First-principles data

With r2SCAN+rVV10, we obtain for P63/mmc Pt2B(10-10) on Fm-3m Au(100), fit 4 a work of separation of 2.73 J/m², a shortest distance across of 2.27 Å and a contact potential of 0.295 eV.
With r2SCAN+rVV10, we obtain for the Ru(0001)/Ti-terminated Ti2SC(0001) interface a work of separation of 5.29 J/m², a work of adhesion (at most twice the metal's surface energy) of 5.29 J/m², a contact angle of 50.8 degrees and a spacing of 2.28 Å.